Calculated properties

Task: estimate the DFT (PBEsol) result for AgTaO3 (Pm-3m, no. 221) (on the lattice of KTaO3).
Answer: single-crystal elastic constant C44 58.41 GPa, ν (Hill average) 0.307, speed of sound (longitudinal, polycrystalline) 5.960 km s⁻¹, transverse acoustic velocity v_T in polycrystalline form 3.147 km s⁻¹ and elastic Debye temperature θ_D 449.4 K

Q: What does PET-OMat-S (machine-learned potential) give for La4AsS3 (R-3m, no. 166)?
A: The single-crystal elastic constant C44 is 56.85 GPa, the ν (Hill average) is 0.291, the speed of sound (longitudinal, polycrystalline) is 4.639 km s⁻¹, the transverse acoustic velocity v_T in polycrystalline form is 2.519 km s⁻¹ and the elastic Debye temperature θ_D is 280.8 K.

Task: estimate the PET-OMAD-S (machine-learned potential) result for InCdSb (R3m).
Answer: single-crystal elastic constant C44 12.93 GPa, ν (Hill average) 0.411, speed of sound (longitudinal, polycrystalline) 2.731 km s⁻¹, transverse acoustic velocity v_T in polycrystalline form 1.063 km s⁻¹ and elastic Debye temperature θ_D 119.5 K

Q: What does SevenNet-l3i5 (machine-learned potential) give for KCdN3O6 (R3, no. 146)?
A: The single-crystal elastic constant C44 is 15.84 GPa, the ν (Hill average) is 0.353, the speed of sound (longitudinal, polycrystalline) is 3.600 km s⁻¹, the transverse acoustic velocity v_T in polycrystalline form is 1.717 km s⁻¹ and the elastic Debye temperature θ_D is 234.7 K.

Q: What does PET-OMat-S (machine-learned potential) give for FeRh2Al (P4/mmm, no. 123)?
A: The single-crystal elastic constant C44 is 112.4 GPa, the ν (Hill average) is 0.301, the speed of sound (longitudinal, polycrystalline) is 5.804 km s⁻¹, the transverse acoustic velocity v_T in polycrystalline form is 3.098 km s⁻¹ and the elastic Debye temperature θ_D is 432.1 K.

Task: estimate the PET-OMat-S (machine-learned potential) result for La2CoIn8 (P4/mmm, no. 123).
Answer: single-crystal elastic constant C44 29.39 GPa, ν (Hill average) 0.270, speed of sound (longitudinal, polycrystalline) 3.602 km s⁻¹, transverse acoustic velocity v_T in polycrystalline form 2.023 km s⁻¹ and elastic Debye temperature θ_D 228.3 K

Task: estimate the PET-OMAD-S (machine-learned potential) result for CdHg4Se5 (I-4).
Answer: single-crystal elastic constant C44 21.62 GPa, ν (Hill average) 0.372, speed of sound (longitudinal, polycrystalline) 3.007 km s⁻¹, transverse acoustic velocity v_T in polycrystalline form 1.357 km s⁻¹ and elastic Debye temperature θ_D 148.9 K

Task: estimate the MACE-MPA-0 (machine-learned potential) result for Sc3CoAl (P63/mmc).
Answer: single-crystal elastic constant C44 40.14 GPa, ν (Hill average) 0.269, speed of sound (longitudinal, polycrystalline) 5.683 km s⁻¹, transverse acoustic velocity v_T in polycrystalline form 3.196 km s⁻¹ and elastic Debye temperature θ_D 390.7 K

Task: estimate the PET-OMat-S (machine-learned potential) result for ZrTiMn2Cu8Ga4 (I4/mmm, no. 139).
Answer: single-crystal elastic constant C44 75.68 GPa and ν (Hill average) 0.362

Task: estimate the PET-OMat-S (machine-learned potential) result for In3Ga2P2Sb3 (R3m).
Answer: single-crystal elastic constant C44 21.98 GPa, ν (Hill average) 0.281, theoretical Vickers hardness (H_v, empirical model) 3.407 GPa, speed of sound (longitudinal, polycrystalline) 3.828 km s⁻¹, transverse acoustic velocity v_T in polycrystalline form 2.114 km s⁻¹ and elastic Debye temperature θ_D 225.8 K

Task: estimate the PET-OMAD-S (machine-learned potential) result for BaIrRh2In4 (R-3m, no. 166).
Answer: single-crystal elastic constant C44 37.62 GPa, ν (Hill average) 0.274, speed of sound (longitudinal, polycrystalline) 3.591 km s⁻¹, transverse acoustic velocity v_T in polycrystalline form 2.005 km s⁻¹ and elastic Debye temperature θ_D 237.2 K

Task: estimate the HISS result for VRu3 (Pm-3m, no. 221).
Answer: single-crystal elastic constant C44 214.0 GPa, ν (Hill average) 0.291, speed of sound (longitudinal, polycrystalline) 7.047 km s⁻¹, transverse acoustic velocity v_T in polycrystalline form 3.825 km s⁻¹ and elastic Debye temperature θ_D 540.0 K

Task: estimate the MACE-MPA-0 (machine-learned potential) result for La2NiIn4Ge2 (I4/mmm, no. 139).
Answer: single-crystal elastic constant C44 26.34 GPa, ν (Hill average) 0.283, speed of sound (longitudinal, polycrystalline) 3.918 km s⁻¹, transverse acoustic velocity v_T in polycrystalline form 2.155 km s⁻¹ and elastic Debye temperature θ_D 246.3 K

Q: What does PET-OMAD-S (machine-learned potential) give for CdGaPTe (R3m, no. 160)?
A: The single-crystal elastic constant C44 is 20.12 GPa, the ν (Hill average) is 0.314, the speed of sound (longitudinal, polycrystalline) is 3.957 km s⁻¹, the transverse acoustic velocity v_T in polycrystalline form is 2.061 km s⁻¹ and the elastic Debye temperature θ_D is 231.0 K.

Task: estimate the PET-OMat-S (machine-learned potential) result for InGa6P7 (I-4m2, no. 119).
Answer: single-crystal elastic constant C44 57.53 GPa, ν (Hill average) 0.242, theoretical Vickers hardness (H_v, empirical model) 6.843 GPa, speed of sound (longitudinal, polycrystalline) 5.689 km s⁻¹, transverse acoustic velocity v_T in polycrystalline form 3.318 km s⁻¹ and elastic Debye temperature θ_D 393.4 K

Q: What does SevenNet-l3i5 (machine-learned potential) give for InSiO3 (P-31m, no. 162)?
A: The single-crystal elastic constant C44 is 33.15 GPa, the ν (Hill average) is 0.304, the speed of sound (longitudinal, polycrystalline) is 6.010 km s⁻¹, the transverse acoustic velocity v_T in polycrystalline form is 3.190 km s⁻¹ and the elastic Debye temperature θ_D is 439.3 K.